Relaxed structures from a DFT study of these cases:
- C on O's site with added H near the interface of amorphous SiO2 on amorphous InGaZnO4
- C on O's site near the interface of amorphous SiO2 on amorphous InGaZnO4

They can include metastable forms and reference structures, such as a clean host or a free molecule. Learned potentials proposed many of the starting structures, and made any amorphous part.

A periodic cell (CGa20In20O149Si35Zn20, charge +6), relaxed in HSE06:
245
Lattice="11 0 0 0 11 0 0 0 26.3236" pbc="T T T"
Si 9.329 10 0.057
O 7.709 9.94 0.193
O 6.789 1.817 0.499
O 2.097 2.199 0.477
O 1.988 7.403 0.521
Zn 8.896 1.9 0.621
O 4.619 3.499 0.56
O 9.927 8.474 0.579
O 2.107 10.178 0.577
Ga 6.278 0.068 0.667
O 9.959 0.242 0.889
In 5.341 5.597 0.953
O 6.43 7.496 1.321
O 9.261 6.53 1.421
C 9.38 7.781 1.504
In 1.185 0.747 1.585
Zn 2.869 3.626 1.555
O 8.975 3.652 1.63
O 1.133 4.702 1.626
Ga 2.128 8.74 1.814
Ga 10.653 3.85 2.344
O 3.863 5.436 2.456
Zn 5.499 8.825 2.491
O 6.185 10.636 2.459
O 8.944 8.393 2.554
O 0.091 2.064 2.7
O 6.493 4.935 2.687
O 3.65 8.491 2.692
O 2.842 0.356 2.984
Zn 7.423 3.222 3.089
In 7.44 6.676 3.064
O 0.89 9.271 3.194
O 5.566 2.607 3.325
Ga 4.648 4.141 3.57
O 2.755 3.411 3.651
Zn 1.673 5.149 3.689
In 4.785 0.8 3.751
O 10.726 4.881 3.867
Zn 4.018 6.987 3.864
O 8.21 1.556 4.002
Zn 7.558 10.704 4.071
O 5.901 7.606 4.213
Ga 2.063 10.378 4.308
In 10.273 1.249 4.388
In 10.188 8.415 4.359
O 8.646 6.907 4.793
O 2.462 6.435 4.905
O 9.502 10.289 4.945
O 5.968 10.723 5.099
O 1.169 0.806 5.199
Ga 2.313 2.409 5.209
O 7.542 4.087 5.237
O 4.67 4.941 5.27
O 2.954 9.268 5.429
O 3.847 1.483 5.519
In 9.476 4.898 5.458
O 9.921 2.726 5.828
Zn 6.998 7.258 5.86
O 0.179 7.604 5.969
In 7.821 2.039 6.083
Zn 4.834 9.598 6.137
O 1.857 3.848 6.296
Ga 6.015 4.351 6.329
Ga 2.011 7.923 6.274
Ga 3.116 5.277 6.361
O 5.976 2.607 6.901
Zn 9.876 10.553 6.998
O 6.315 8.549 7.131
O 8.036 0.305 7.308
Ga 4.489 1.433 7.306
O 9.422 5.688 7.371
O 6.628 5.784 7.393
O 3.018 6.849 7.394
Zn 10.473 2.646 7.648
Ga 10.314 7.347 7.623
O 4.147 10.568 7.663
O 9.242 8.831 7.79
O 2.697 1.762 7.891
O 3.863 4.357 7.876
O 1.441 8.95 7.89
Ga 7.565 9.653 7.943
O 8.421 3.022 8.038
In 1.938 10.896 8.07
O 10.846 0.747 8.215
Ga 2.312 3.455 8.357
Ga 8 4.827 8.441
Zn 5.752 7.28 8.527
O 0.542 3.718 8.826
O 5.345 1.374 9.031
O 0.38 6.773 9.026
Ga 6.925 2.27 9.065
In 2.34 7.589 9.322
O 6.566 4.04 9.582
Zn 4.718 4.477 9.597
O 4.38 8.37 9.569
Ga 10.86 5.154 9.718
O 7.031 9.664 9.705
In 4.933 10.403 9.671
Zn 9.749 1.094 9.819
O 9.021 5.201 9.976
O 2.545 10.771 10.076
O 3.072 3.333 10.29
O 7.94 1.459 10.39
O 3.601 6.066 10.406
O 6.446 6.793 10.418
Ga 4.806 7.303 11.082
O 10.16 10.609 11.097
In 3.013 1.492 11.156
Ga 7.92 6.027 11.218
In 8.409 9.442 11.224
Zn 1.099 10.086 11.204
O 0.693 5.198 11.372
O 4.824 0.358 11.549
Zn 2.641 4.775 11.537
O 1.564 8.245 11.525
O 10.096 2.474 11.626
O 9.009 7.439 11.786
In 8.047 2.771 12.004
O 1.389 0.893 12.358
O 7.482 4.735 12.425
In 0.143 6.915 12.508
O 4.6 8.391 12.489
Ga 10.558 0.958 12.615
O 6.094 2.425 12.755
Zn 0.081 3.848 12.791
Si 5.173 1.087 12.959
O 4.063 5.156 13.045
O 7.52 9.459 13.091
O 3.75 1.779 13.294
In 2.71 8.497 13.469
In 5.828 4.299 13.639
O 1.934 3.932 13.677
O 10.179 5.354 13.653
O 1.986 6.575 13.733
Zn 8.496 7.83 13.826
Ga 5.735 9.062 13.83
O 9.887 10.72 13.804
O 5.806 0.032 13.991
O 10.396 8.161 14.015
O 8.382 1.901 14.053
O 10.907 2.263 14.148
Si 2.813 5.232 14.142
O 1.381 9.88 14.199
Zn 7.801 0.058 14.344
In 1.993 1.791 14.342
O 6.644 7.521 14.515
Si 10.843 9.617 14.565
O 4.131 9.014 14.904
Si 9.565 2.327 15.105
Si 9.83 5.289 15.241
O 6.363 4.978 15.401
O 8.643 6.383 15.497
O 9.273 3.818 15.595
O 3.433 5.293 15.607
Si 6.996 6.406 15.688
O 0.147 5.553 16.112
O 10.387 9.741 16.106
O 9.819 1.337 16.333
O 2.2 1.761 16.271
Si 4.105 9.457 16.486
O 7.92 10.691 16.511
O 5.436 10.348 16.576
O 2.8 10.273 16.9
Si 9.53 10.847 16.904
O 4.423 3.403 17.073
O 6.641 6.966 17.132
Si 3.603 4.786 17.158
O 4.286 8.151 17.366
Si 2.498 0.771 17.487
Si 6.582 10.986 17.48
O 6.311 1.566 17.626
O 2.087 4.665 17.711
Si 0.63 5.38 17.653
O 4.489 5.756 18.102
Si 5.323 7.134 18.062
Si 4.971 2.337 18.161
O 0.743 6.883 18.227
O 3.793 1.245 18.349
O 1.218 0.706 18.44
O 10.544 4.506 18.464
O 9.802 10.69 18.457
O 6.738 10.234 18.88
Si 10.853 0.644 19.273
O 10.055 2.036 19.32
O 5.91 7.751 19.439
O 5.357 3.103 19.52
Si 1.223 7.316 19.697
O 2.745 7.856 19.686
Si 10.329 3.551 19.754
Si 6.024 9.289 19.985
O 0.286 8.476 20.303
O 4.493 9.738 20.252
O 3.188 4.205 20.54
O 0.692 3.48 20.617
O 0.204 0.063 20.722
O 9.083 4.075 20.654
O 1.187 6.018 20.651
Si 4.742 3.869 20.788
Si 3.444 8.689 20.883
Si 1.734 4.582 21.101
O 5.484 5.297 21.067
Si 0.717 9.662 21.323
O 6.776 9.395 21.389
O 2.303 9.546 21.633
O 4.174 7.601 21.867
O 4.875 2.916 22.092
Si 8.75 3.923 22.218
Si 5.115 6.345 22.241
O 7.449 3.036 22.534
O 6.164 0.701 22.639
O 1.804 4.635 22.721
O 0.009 9.488 22.744
Si 6.903 10.268 22.753
O 8.504 10.573 22.849
Si 6.086 2.271 22.941
O 10.066 3.312 22.941
O 8.585 5.364 22.949
O 6.455 6.892 22.95
O 8.923 7.999 23.135
O 4.321 5.442 23.363
Si 9.552 9.476 23.361
Si 7.981 6.747 23.453
Si 2.911 4.866 23.831
O 6.362 9.493 24.052
O 5.74 2.488 24.53
Si 10.44 3.247 24.488
O 0.678 2.224 24.652
O 2.969 3.495 24.699
O 2.348 6.098 24.827
O 2.893 0.693 24.866
O 3.046 8.903 24.895
O 9.851 9.877 24.907
O 7.886 6.715 25.108
Si 2.202 2.146 25.173
O 10.667 4.745 25.242
O 9.102 2.834 25.307
Si 3.034 7.422 25.555
In 6.399 8.214 25.581
Si 3.251 10.331 25.675
O 4.574 7.032 25.866
Si 5.919 3.016 26.029
In 8.701 4.928 26.048
O 6.73 4.438 26.092
Zn 0.978 5.677 26.305
O 4.751 10.312 26.314

A periodic cell (CGa20In20O149Si35Zn20, charge +6), relaxed in HSE06:
245
Lattice="11 0 0 0 11 0 0 0 26.3236" pbc="T T T"
Zn 0.941 5.696 0.049
O 7.45 9.747 0.045
Si 9.085 9.905 0.059
O 4.674 10.312 0.148
O 6.742 1.83 0.453
Zn 8.985 1.839 0.477
O 2.198 2.405 0.522
O 4.653 3.601 0.481
O 1.874 7.448 0.524
O 9.733 8.398 0.556
Ga 6.279 0.082 0.676
O 2.077 10.362 0.766
In 5.396 5.61 0.941
O 9.425 0.112 1.02
O 9.261 6.415 1.409
O 6.354 7.445 1.412
C 9.303 7.663 1.504
O 8.982 3.552 1.565
Zn 2.973 3.846 1.615
O 1.083 4.723 1.704
Ga 1.984 8.788 1.82
In 1.797 1.16 2.048
Zn 5.237 8.924 2.081
Ga 10.629 3.738 2.348
O 6.208 10.571 2.465
O 10.97 1.894 2.581
O 4 5.294 2.558
O 8.914 8.241 2.601
O 3.547 8.361 2.606
Zn 7.49 2.962 2.826
O 6.681 4.876 2.753
O 3.113 0.113 3.205
O 5.59 2.536 3.212
In 7.269 6.789 3.211
O 0.873 9.136 3.311
O 2.396 3.015 3.517
Ga 5.129 4.234 3.627
Zn 1.552 4.914 3.807
In 4.968 0.762 3.946
O 10.605 4.686 3.927
Zn 3.919 6.984 3.89
O 8.168 1.457 4.029
Zn 7.601 10.557 4.033
In 10.259 1.111 4.34
In 10.133 8.274 4.415
Ga 2.1 10.146 4.392
O 5.739 7.36 4.512
O 2.431 6.225 4.896
O 8.553 6.795 4.892
O 9.483 10.179 4.963
O 1.205 0.64 5.163
Ga 2.355 2.238 5.21
O 6.075 10.563 5.196
O 4.687 4.641 5.351
In 9.284 4.742 5.469
O 2.999 9.002 5.462
O 7.36 3.905 5.564
O 3.935 1.456 5.655
O 9.9 2.561 5.817
O 0.142 7.445 5.986
Zn 6.888 6.907 6.069
In 7.83 1.894 6.16
Zn 4.914 9.348 6.166
O 1.932 3.663 6.34
Ga 3.14 5.131 6.319
Ga 1.962 7.734 6.335
Ga 5.787 4.084 6.723
Zn 9.83 10.432 7.025
O 6.027 2.278 7.237
O 6.304 8.339 7.263
O 8.002 0.165 7.424
O 9.382 5.51 7.404
O 2.918 6.601 7.425
Ga 4.487 1.172 7.472
Zn 10.528 2.561 7.613
O 6.572 5.583 7.625
Ga 10.244 7.184 7.626
O 4.155 10.344 7.694
O 4.053 4.193 7.837
O 9.228 8.705 7.819
O 1.448 8.787 7.902
Ga 7.532 9.492 8.004
In 1.936 10.726 8
O 2.728 1.6 8.077
O 10.884 0.628 8.156
O 8.515 2.807 8.175
Ga 2.374 3.363 8.308
Ga 7.992 4.591 8.536
O 0.592 3.647 8.787
Zn 5.826 7.183 8.798
O 0.346 6.669 9.011
Ga 6.846 1.968 9.12
O 5.189 1.098 9.333
In 2.36 7.392 9.356
Zn 9.745 1.096 9.74
O 6.574 3.743 9.68
Zn 4.767 4.379 9.698
Ga 10.813 5.052 9.67
O 4.34 8.124 9.713
O 6.975 9.447 9.771
In 4.838 10.111 9.893
O 8.991 5.104 10.024
O 2.487 10.57 10.046
O 3.076 3.3 10.192
O 7.924 1.165 10.418
O 3.535 5.857 10.476
O 6.353 6.523 10.613
In 3.002 1.398 10.828
Zn 0.928 9.807 10.85
O 10.249 10.61 11.022
In 8.439 9.518 11.225
O 0.595 5.161 11.344
Ga 7.963 5.976 11.324
Ga 4.736 6.936 11.422
O 1.586 8.134 11.382
O 10.089 2.435 11.483
Zn 2.47 4.583 11.505
O 9.023 7.449 11.758
O 4.431 0.345 11.879
In 8.041 2.701 11.881
O 1.598 1.405 12.365
O 4.667 8.515 12.358
Ga 10.796 1.059 12.534
O 6.083 2.391 12.497
O 7.598 4.64 12.505
In 0.203 6.941 12.495
Zn 10.919 3.902 12.697
O 4.411 5.572 13.027
Si 5.133 1.184 13.093
O 7.62 9.52 13.099
In 2.785 8.751 13.304
O 2.222 4.214 13.464
O 2.128 6.809 13.643
In 5.866 4.133 13.666
O 10.236 5.454 13.657
O 9.954 10.898 13.679
Zn 8.546 7.868 13.79
Ga 5.797 9.131 13.76
O 4.164 2.163 13.928
O 10.446 8.296 13.899
O 1.389 10.062 13.948
O 5.922 0.076 13.954
O 8.376 2.041 14.028
Si 3.051 5.532 14.009
O 10.942 2.479 14.071
Zn 7.877 0.169 14.283
In 2.152 2.179 14.31
O 6.633 7.529 14.365
Si 10.883 9.761 14.424
O 4.178 9.124 14.815
Si 9.593 2.458 15.041
Si 9.836 5.4 15.234
O 6.395 4.999 15.36
O 8.628 6.485 15.435
O 3.508 5.476 15.53
O 9.303 3.929 15.597
Si 6.964 6.462 15.58
O 10.434 9.872 15.97
O 0.133 5.731 16.103
O 9.872 1.442 16.242
O 2.006 1.943 16.25
Si 4.12 9.605 16.384
O 5.477 10.447 16.524
O 7.963 10.809 16.471
O 2.822 10.476 16.697
Si 9.583 10.956 16.816
O 4.428 3.557 16.99
O 6.576 7.113 16.981
Si 3.627 4.949 17.077
O 4.223 8.313 17.308
Si 6.609 0.123 17.414
Si 2.482 0.925 17.384
O 6.327 1.709 17.53
O 2.111 4.83 17.62
Si 0.644 5.52 17.625
O 4.49 5.909 18.048
Si 5.297 7.299 17.959
Si 4.984 2.479 18.061
O 3.807 1.386 18.212
O 0.727 7.006 18.244
O 1.303 0.734 18.447
O 10.592 4.601 18.43
O 9.875 10.764 18.362
O 6.722 10.415 18.844
Si 10.903 0.708 19.215
O 10.121 2.111 19.233
O 5.912 7.91 19.323
O 5.354 3.239 19.436
Si 10.381 3.62 19.696
Si 1.205 7.418 19.718
O 2.721 7.976 19.695
Si 6.011 9.429 19.914
O 4.481 9.857 20.239
O 0.259 8.549 20.363
O 3.204 4.337 20.506
O 0.733 3.551 20.578
O 9.132 4.12 20.605
O 0.183 0.144 20.69
Si 4.761 3.999 20.718
O 1.181 6.104 20.65
Si 3.431 8.815 20.88
O 5.494 5.431 21.028
Si 1.747 4.671 21.08
O 6.794 9.489 21.307
Si 0.689 9.765 21.346
O 2.281 9.65 21.652
O 4.183 7.725 21.852
O 4.917 3.055 22.024
Si 8.799 3.984 22.168
Si 5.1 6.452 22.213
O 6.141 0.81 22.512
O 7.502 3.095 22.483
O 1.809 4.712 22.703
Si 6.83 10.359 22.679
O 10.96 9.645 22.767
Si 6.111 2.369 22.86
O 10.119 3.402 22.915
O 8.596 5.439 22.865
O 8.422 10.639 22.904
O 6.439 6.975 22.972
O 8.901 8.072 23.114
O 4.303 5.556 23.34
Si 7.992 6.794 23.417
Si 9.501 9.558 23.381
Si 2.909 4.941 23.819
O 6.136 9.611 23.92
O 5.776 2.568 24.455
Si 10.466 3.314 24.468
O 0.703 2.304 24.709
O 2.996 3.554 24.654
O 2.331 6.142 24.851
O 2.905 0.77 24.98
O 2.938 8.997 25.014
O 9.746 9.889 24.953
O 7.856 6.75 25.07
Si 2.23 2.241 25.224
O 9.11 2.886 25.246
O 10.675 4.807 25.235
In 6.285 8.212 25.336
Si 2.959 7.482 25.591
Si 3.17 10.408 25.818
O 4.518 7.115 25.901
Si 5.939 3.057 25.966
O 6.777 4.465 26.084
In 8.729 4.965 26.056

A periodic cell (CGa20In20O149Si35Zn20, charge +4), relaxed in HSE06:
245
Lattice="11 0 0 0 11 0 0 0 26.3236" pbc="T T T"
O 6.795 4.587 0.079
O 9.618 0.405 0.225
Zn 8.761 2.033 0.232
O 6.627 1.898 0.308
O 4.555 3.737 0.37
O 1.726 7.427 0.494
Ga 6.094 0.167 0.554
O 2.246 2.434 0.622
Zn 0.308 5.918 0.648
In 5.142 5.78 0.752
O 2.223 10.376 0.781
O 6.443 7.41 1.121
O 9.761 9.016 1.211
O 9.372 6.158 1.255
Ga 2.169 8.756 1.746
O 9.042 3.128 1.813
Zn 3.035 3.825 1.794
O 1.03 4.622 1.984
In 1.936 1.056 2.072
O 5.89 10.675 2.271
O 3.741 8.185 2.377
C 9.371 8.986 2.422
Ga 10.663 3.425 2.515
In 7.792 6.577 2.537
Zn 5.59 8.794 2.453
O 4.354 5.166 2.62
O 8.269 9.485 2.748
O 0.145 1.601 2.848
Zn 7.758 2.626 3.101
O 5.835 2.54 3.277
O 1.208 9.194 3.291
O 3.286 0.188 3.351
O 7.335 4.771 3.491
O 2.502 2.931 3.615
Zn 3.975 6.863 3.74
Ga 5.55 4.27 3.751
O 5.954 7.333 3.804
In 5.24 0.712 3.953
Zn 1.469 4.719 4.009
In 10.438 8.289 4.212
O 10.565 4.141 4.264
Ga 2.383 10.059 4.438
O 8.367 1.282 4.452
O 8.662 6.988 4.548
Zn 7.973 10.373 4.553
In 10.534 0.997 4.691
O 2.584 6.052 4.859
O 6.155 10.146 5.027
In 8.832 4.934 5.122
O 9.874 10.049 5.247
Ga 2.62 2.083 5.256
Zn 6.967 7.584 5.349
O 3.258 8.757 5.365
O 1.591 0.429 5.501
O 4.935 4.614 5.47
O 4.296 1.513 5.711
O 0.323 7.374 5.822
O 7.504 3.608 5.972
Zn 4.955 9.28 6.247
O 2.006 3.585 6.308
Ga 3.31 4.999 6.321
Ga 2.122 7.581 6.27
O 10.243 1.973 6.444
In 8.166 1.753 6.607
Zn 10.997 3.662 6.851
Ga 5.888 3.883 6.889
O 9.768 5.224 7
O 6.381 8.072 7.101
Zn 10.019 10.153 7.232
O 3.003 6.433 7.414
Ga 10.364 6.941 7.39
O 8.11 10.831 7.452
Ga 4.557 1.12 7.571
O 6.15 2.084 7.594
O 4.259 10.293 7.689
O 9.259 8.349 7.757
O 1.661 8.673 7.79
In 2.021 10.664 7.848
O 4.114 4.031 7.916
O 2.781 1.552 7.993
O 6.626 5.188 8.021
Ga 7.613 9.165 7.996
Ga 2.436 3.267 8.446
O 0.062 10.985 8.608
O 8.504 2.458 8.695
Zn 5.88 6.895 8.696
O 0.644 3.621 8.766
O 0.402 6.549 8.875
Ga 7.845 4.188 8.97
In 2.366 7.288 9.32
Ga 6.697 1.674 9.457
O 5.007 0.913 9.594
Zn 9.894 1.342 9.598
O 4.398 7.889 9.559
Ga 10.847 5.01 9.669
O 6.942 9.272 9.702
Zn 4.77 4.298 9.838
In 4.768 9.867 9.879
O 9.011 5.144 9.98
O 2.588 10.461 10.008
O 6.519 3.433 10.154
O 3.079 3.194 10.271
Zn 0.694 9.84 10.294
O 3.487 5.767 10.555
O 6.341 6.37 10.638
O 7.634 0.87 10.829
In 2.999 1.261 10.908
O 10.197 10.79 11.049
O 1.438 8.255 11.175
In 8.302 9.854 11.179
O 0.543 5.162 11.363
Ga 8.003 6.02 11.353
Ga 4.741 6.894 11.409
O 9.847 2.504 11.47
Zn 2.381 4.478 11.562
O 9.033 7.48 11.75
In 7.777 2.612 12.025
O 4.685 8.628 12.139
O 4.172 0.346 12.278
O 1.467 1.665 12.298
Ga 10.716 1.105 12.42
In 0.188 7.052 12.429
Zn 10.588 3.978 12.623
O 7.665 4.663 12.559
O 5.772 2.531 12.81
In 2.74 9.009 13.018
O 4.506 5.775 13.077
O 7.579 9.564 13.051
Si 4.931 1.219 13.428
O 2.362 4.333 13.515
O 2.183 6.982 13.455
O 9.884 0.025 13.68
O 10.223 5.583 13.657
Zn 8.537 7.953 13.69
Ga 5.75 9.216 13.681
In 5.951 4.367 13.768
O 1.337 10.217 13.847
O 10.44 8.405 13.865
O 5.957 0.119 14.017
Si 3.086 5.735 13.972
O 8.238 2.126 14.101
O 10.81 2.627 14.058
Zn 7.879 0.194 14.292
In 1.982 2.312 14.342
O 6.591 7.635 14.341
Si 10.855 9.881 14.366
O 3.956 1.908 14.462
O 4.08 9.191 14.661
Si 9.493 2.573 15.054
Si 9.791 5.52 15.222
O 8.615 6.646 15.431
O 6.383 5.189 15.497
O 3.465 5.751 15.522
O 9.201 4.064 15.576
Si 6.958 6.666 15.616
O 10.426 10.003 15.924
O 0.085 5.808 16.106
Si 4.007 9.653 16.244
O 9.739 1.553 16.263
O 1.674 1.973 16.281
O 7.905 10.826 16.442
O 5.405 10.409 16.455
O 2.729 10.55 16.574
Si 9.523 0.033 16.783
O 4.332 3.706 16.887
Si 3.595 5.13 17.032
O 6.56 7.367 16.99
O 6.204 1.775 17.248
O 4.091 8.361 17.183
Si 6.503 0.189 17.296
Si 2.341 0.965 17.319
O 2.091 4.991 17.602
Si 0.586 5.587 17.628
Si 4.896 2.549 17.868
Si 5.227 7.473 17.918
O 3.71 1.474 18.04
O 4.505 6.034 18.016
O 0.572 7.064 18.28
O 9.816 10.775 18.319
O 10.572 4.586 18.39
O 1.282 0.673 18.5
O 6.554 10.634 18.796
Si 10.848 0.671 19.217
O 10.079 2.089 19.229
O 5.374 3.196 19.266
O 5.788 8.131 19.287
O 2.599 8.203 19.592
Si 10.343 3.609 19.661
Si 1.182 7.431 19.721
Si 5.926 9.64 19.914
O 4.403 9.992 20.349
O 3.156 3.959 20.388
O 0.678 3.525 20.54
O 1.436 6.036 20.478
Si 4.746 3.878 20.579
O 9.138 4.152 20.602
O 0.193 8.398 20.552
O 0.038 0.036 20.678
O 5.233 5.41 20.793
Si 3.327 8.905 20.861
Si 1.797 4.558 20.981
O 6.829 9.8 21.225
Si 0.582 9.715 21.425
O 3.992 7.692 21.728
O 2.183 9.693 21.691
O 5.099 3.005 21.886
Si 4.949 6.425 22.013
Si 8.85 3.978 22.178
O 7.674 2.915 22.42
O 6.389 6.976 22.432
O 1.855 4.657 22.583
O 8.854 7.958 22.774
Si 6.795 10.359 22.755
O 6.141 0.832 22.885
Si 6.212 2.431 22.892
O 8.42 5.37 22.889
O 10.874 9.652 22.865
O 10.22 3.584 22.952
O 4.295 5.537 23.236
Si 7.794 6.818 23.152
O 8.364 10.514 23.194
Si 9.422 9.324 23.429
O 6.017 9.348 23.708
Si 2.857 5.006 23.761
O 5.872 3 24.389
Si 10.457 3.626 24.544
O 2.234 6.273 24.593
O 2.905 3.641 24.657
O 7.532 6.866 24.779
O 2.691 0.864 24.95
O 0.572 2.522 24.936
O 2.679 9.051 24.942
O 9.581 9.115 25.039
O 8.989 3.325 25.194
O 10.718 5.101 25.249
Si 2.133 2.369 25.309
In 6.145 8.381 25.439
Si 2.726 7.512 25.477
Si 3.088 10.46 25.666
In 8.619 5.371 25.804
O 4.307 7.229 25.832
Si 5.931 3.246 25.973
O 4.671 10.373 26.017
O 7.407 9.937 26.297
Si 9.052 9.979 26.279

A periodic cell (CGa20In20O149Si35Zn20, charge +4), relaxed in HSE06:
245
Lattice="11 0 0 0 11 0 0 0 26.3236" pbc="T T T"
Si 9.157 9.626 0.125
O 7.513 9.651 0.16
O 6.947 1.637 0.268
Zn 9.073 1.737 0.39
O 4.83 3.38 0.366
O 1.82 7.455 0.424
In 5.253 5.439 0.609
Zn 0.439 5.941 0.55
O 2.296 2.579 0.742
Ga 6.296 10.986 0.682
O 9.718 10.992 0.661
O 2.28 10.407 0.764
O 6.566 7.016 0.927
O 9.565 8.408 1.254
C 10.056 7.229 1.474
Ga 2.093 8.782 1.754
O 9.142 3.063 1.857
In 2.047 1.068 2.11
O 0.993 4.727 2.138
Zn 2.85 3.95 2.153
O 3.693 8.205 2.321
O 4.395 5.154 2.536
O 6.049 10.853 2.46
Ga 10.704 3.473 2.675
O 9.93 6.831 2.676
In 7.247 7.195 2.78
O 0.324 1.721 3.021
Zn 7.845 2.426 3.067
O 0.962 9.141 3.195
Zn 4.883 9.386 3.235
O 5.997 2.706 3.252
O 3.245 10.847 3.326
O 3.005 2.511 3.515
O 7.274 5.272 3.594
Zn 3.869 6.821 3.623
Ga 5.637 4.408 3.768
O 8.15 8.754 3.79
In 4.867 1.153 3.948
Zn 7.383 10.473 3.99
O 5.636 7.611 4.115
O 10.381 4.269 4.34
Zn 0.852 5.456 4.34
O 8.407 1.046 4.352
In 10.097 8.264 4.37
Ga 2.013 10.042 4.488
In 10.508 0.851 4.707
O 2.553 6.083 4.783
O 5.635 10.407 4.91
In 8.618 4.885 5.246
Ga 2.526 2.228 5.319
O 4.872 4.669 5.44
O 3 8.82 5.396
O 10.633 9.917 5.446
O 1.642 0.58 5.534
Zn 6.988 7.661 5.499
O 8.738 6.915 5.635
O 4.25 1.85 5.846
O 7.309 3.406 5.773
O 0.263 7.047 5.757
O 1.86 3.725 6.172
Zn 4.757 9.312 6.223
O 10.142 1.992 6.324
Ga 3.234 5.061 6.271
Ga 1.949 7.632 6.335
In 8.105 1.642 6.571
Ga 5.77 3.806 6.841
Zn 10.951 3.538 6.99
O 6.204 8.211 7.167
O 8.148 10.689 7.214
O 9.489 4.931 7.305
Ga 10.012 6.805 7.274
Zn 10.068 10.005 7.332
O 2.954 6.497 7.377
Ga 4.475 1.186 7.621
O 6.117 2.043 7.633
O 4.135 10.377 7.682
O 1.507 8.747 7.809
O 4.059 4.101 7.912
O 6.604 5.173 7.854
In 1.934 10.748 7.856
O 9.203 8.315 7.999
Ga 7.56 9.172 8.026
O 2.711 1.643 8.074
O 8.51 2.453 8.579
Ga 2.476 3.354 8.61
Zn 5.732 6.85 8.574
O 10.998 0.043 8.674
Ga 8.014 4.264 8.685
O 0.295 6.52 8.689
O 0.688 3.665 8.827
In 2.228 7.298 9.289
Ga 6.67 1.756 9.47
O 4.299 7.905 9.514
Ga 10.788 5.072 9.645
O 4.981 0.936 9.676
Zn 9.764 1.327 9.672
O 6.878 9.38 9.716
In 4.715 9.869 9.794
Zn 4.873 4.384 9.861
O 8.961 5.112 10.017
O 2.558 10.486 10.03
O 6.606 3.517 10.057
Zn 0.658 9.867 10.294
O 3.185 3.232 10.372
O 3.386 5.813 10.487
O 6.206 6.32 10.533
O 7.779 0.938 10.704
In 3.023 1.27 10.93
O 1.362 8.248 11.144
O 10.19 10.758 11.145
In 8.278 9.866 11.176
O 0.516 5.233 11.33
Ga 7.875 5.993 11.301
Ga 4.644 6.934 11.335
O 9.906 2.527 11.488
Zn 2.359 4.544 11.547
O 8.896 7.477 11.733
In 7.851 2.731 11.947
O 4.633 8.644 12.118
O 1.477 1.69 12.32
In 0.108 7.078 12.418
O 4.019 0.35 12.451
Ga 10.722 1.107 12.464
O 5.862 2.409 12.585
Zn 10.699 3.99 12.641
O 7.509 4.707 12.565
O 4.384 5.734 13.011
In 2.707 9.047 12.99
O 7.492 9.636 13.04
Si 4.957 1.28 13.393
O 2.189 4.399 13.503
O 2.119 7.04 13.481
Zn 8.436 7.96 13.648
O 9.842 0.055 13.732
In 5.739 4.206 13.713
O 10.214 5.575 13.661
Ga 5.698 9.242 13.668
O 10.338 8.422 13.842
O 1.278 10.209 13.821
Si 3 5.762 13.952
O 5.875 0.173 14.124
O 8.236 2.163 14.074
O 10.825 2.619 14.079
Zn 7.827 0.252 14.264
In 2.035 2.368 14.298
O 4.126 2.36 14.272
O 6.528 7.632 14.288
Si 10.803 9.878 14.362
O 4.054 9.182 14.654
Si 9.488 2.57 15.047
Si 9.749 5.519 15.215
O 6.296 5.128 15.371
O 8.536 6.606 15.377
O 3.429 5.694 15.493
Si 6.877 6.595 15.516
O 9.213 4.053 15.602
O 10.448 9.985 15.94
O 0.007 5.858 16.148
O 1.786 1.939 16.216
Si 3.999 9.582 16.247
O 9.728 1.546 16.266
O 7.914 10.785 16.427
O 5.42 10.271 16.532
O 2.75 10.515 16.581
Si 9.526 0.019 16.77
O 4.333 3.649 16.885
O 6.484 7.266 16.914
Si 3.57 5.062 16.997
O 4.016 8.261 17.146
O 6.194 1.69 17.215
Si 6.527 0.111 17.299
Si 2.371 0.935 17.305
O 2.058 4.895 17.545
Si 0.576 5.543 17.623
Si 4.918 2.494 17.852
Si 5.181 7.397 17.866
O 4.45 5.964 18.011
O 3.723 1.434 18.063
O 9.81 10.767 18.316
O 10.581 4.529 18.402
O 0.644 6.976 18.362
O 1.272 0.686 18.457
O 6.644 10.587 18.814
Si 10.864 0.619 19.219
O 5.452 3.137 19.234
O 5.781 8.076 19.212
O 10.103 2.041 19.329
O 2.689 8.168 19.612
Si 10.404 3.571 19.684
Si 1.307 7.342 19.773
Si 5.997 9.553 19.882
O 4.497 9.975 20.345
O 3.244 3.776 20.437
O 1.657 5.967 20.536
O 0.748 3.504 20.55
Si 4.842 3.792 20.564
O 0.312 8.277 20.636
O 0.104 10.923 20.649
O 9.235 4.153 20.665
O 5.243 5.353 20.746
Si 3.429 8.886 20.864
Si 1.921 4.461 21.015
O 6.903 9.569 21.209
Si 0.678 9.641 21.441
O 4.146 7.693 21.723
O 2.281 9.663 21.701
O 5.303 2.95 21.86
Si 5.054 6.385 21.965
Si 8.988 3.841 22.215
O 6.56 6.834 22.312
O 7.859 2.733 22.429
O 1.992 4.527 22.627
O 6.236 0.654 22.732
Si 6.887 10.173 22.724
Si 6.367 2.244 22.828
O 9.03 7.814 22.794
O 10.982 9.598 22.893
O 10.369 3.484 22.983
O 8.504 5.198 23.05
Si 7.9 6.738 23.136
O 4.407 5.544 23.221
O 8.452 10.363 23.166
Si 9.54 9.218 23.452
Si 2.962 5.056 23.769
O 6.158 9.196 23.755
O 6.059 2.72 24.352
O 2.271 6.369 24.473
Si 10.679 3.368 24.561
O 3.077 3.812 24.822
O 7.625 6.768 24.752
O 0.913 2.404 24.865
O 2.902 9.08 24.962
O 3.09 0.962 25.139
O 9.694 9.026 25.066
O 9.269 2.889 25.206
O 10.749 4.883 25.316
In 8.64 5.015 25.34
Si 2.433 2.447 25.444
Si 2.848 7.518 25.45
In 6.167 8.235 25.517
O 4.378 7.04 25.799
Si 3.288 10.462 25.76
Si 6.179 2.938 25.937
O 4.844 10.231 26.183
O 7.025 4.317 26.276
